Calculated properties

formula & space group & case & theory & remark & result \\
\hline
HgCd3S4 & Amm2 & - & WC & - & volume 24.6 Å³ per atom \\
La8Ru3Pt2 & P-1 & neutral Ru vacancy (6-fold site), 26-atom cell & r2SCAN+SOC & - & density of states within about 0.4 eV of the Fermi level 0.768 states/eV per atom \\
FePt$_5$ & #189 & - & LDA & - & net magnetic moment 0.80 μB per atom \\
PdTe$_5$(100) surface & #10 & 20.3 Å film & PBEsol & - & work function 4.73 eV \\
NbS$_2$ & #166 & isolated sheet, 1 layer & r2SCAN+rVV10 & doubtful: it includes the strain energy of another functional's geometry & formation energy -1.13 eV per atom \\
TaGa$_2$Al & - & film with its surfaces parallel to the (100) planes, about 11 Å thick ({110} on the underlying tetragonal axes), with In for the outermost Al & HSE06 & - & work function 4.29 eV \\
Ti$_4$SiC$_2$As & #187 & neutral Si self-interstitial, 32-atom cell, from the pure elements & PET-OMat-S (machine-learned potential) & - & formation energy 0.60 eV \\
AgSeSTaO7 & Ama2 & - & HSE06+D3 & - & computed band gap 3.88 eV \\
Y$_2$Pd$_4$GaGe$_3$ & #21 & - & PBEsol & - & density of states within about 0.4 eV of the Fermi level 0.504 states/eV per atom \\
In5GaSe4S2 & P3m1 & neutral In vacancy (site 3 of 5), 36-atom cell, from the pure elements & LDA & doubtful: it includes the strain energy of another functional's geometry & formation energy 2.58 eV \\
CaLaN4 & C2 & neutral H interstitial, 24-atom cell & r2SCAN & - & density of states within about 0.4 eV of the Fermi level 0.429 states/eV per atom \\
Ag$_2$HgSiSe$_3$Te(010) surface & #8 & 12.5 Å film & vdW-DF2 & - & ionization potential 5.73 eV \\
Y$_2$TeS(11-20) surface & #194 & 8.0 Å film & LDA & doubtful: it includes the strain energy of another functional's geometry & surface energy 1.20 J/m² \\
Ca$_3$In$_4$Ge$_2$ & #157 & neutral vacancy on the In sublattice (9-fold site), 27-atom cell & r2SCAN & - & mean outward shift of the defect site's first shell of neighbours -0.197 Å; largest shift of a host atom 0.247 Å \\
HfZrGa$_6$ & #123 & Al replacing Ga (next to 8 Ga and 4 Hf), 1 in 24 & HSE06 & - & substitution energy -0.03 eV \\
Rh5PtAl6 & C2/m & Pb substituting for Al (next to 6 Al, 2 Pt and 6 Rh), 1 in 18 & r2SCAN+SOC & - & substitution energy 3.91 eV \\
AgZnAsO4 & I-4 & - & HSE06 & - & volume 15.2 Å³ per atom \\
AgMnSe$_2$(11-20) surface & #164 & 3.8 Å film & PBEsol & - & surface energy 0.27 J/m² \\
GaAlAsSb(010) surface & #26 & 7.2 Å film & WC & - & electron affinity 4.06 eV \\
MnPdNiGa(100) surface & #119 & 3.8 Å film & HISS & doubtful: it includes the strain energy of another functional's geometry & surface energy 1.40 J/m² \\
MgRh$_3$In$_2$ & #164 & Pb replacing In, 1 in 12 & r2SCAN & - & lattice constant a 4.490 Å; lattice constant c 5.486 Å; mean distance from the doped site to its 8 nearest neighbours 2.747 Å; change in volume per atom 0.576 % \\
YZr$_2$Ga(110) surface & #63 & 12.5 Å film & PBEsol & - & work function 3.21 eV \\
Nb$_4$WC$_2$N$_3$ & #156 & - & HSE06 & - & elastic constant C33 800.0 GPa; elastic constant C44 176.0 GPa; Poisson's ratio (Hill average) 0.240 \\
L12 MnPt$_3$(311) surface & #221 & 7.0 Å film & PBEsol & - & surface energy 2.44 J/m² \\